DFT results

crystal  symmetry  functional  remark  net magnetic moment [μB/atom]
CuVF4  I41md  r²SCAN+rVV10  -  0.3
tetragonal AlTh₂H₄  I4/mcm  r²SCAN  -  0.0
cubic Ni₃MgC  Pm3̄m  r²SCAN  the magnetic order is undecided  0.1
monoclinic Mg₂C₃  C2/m  r²SCAN  -  0.0
Cr4O11  C2/m  r²SCAN+U  -  0.0
Ba(OH)2  Imm2  r²SCAN+rVV10  -  0.0
triclinic La₂O₅Te  P1̄  PBE  -  0.0
cubic Ni₁₃Co₈Sc₂B₆  Fm3̄m  PBEsol  -  0.3
GdPd2Sb  Fm-3m  r²SCAN  -  0.0
monoclinic K₂CuC₂O₆  C2/m  r²SCAN  -  0.1
LiLaTi2O6  Pmma  r²SCAN  -  0.0
Co3RhN  Pm-3m  PBE  -  1.2
cubic Be₂CuB  Fm3̄m  r²SCANh  -  0.0
monoclinic Mn₄La₆P₄O₇  Cm  r²SCAN  -  0.0
rhombohedral TiU₄C₃  R3̄m  r²SCAN  the magnetic order is undecided  0.3
monoclinic Bi₁₁Cd₆Mg₉Pm  Pm  r²SCAN  4f moments left out  0.0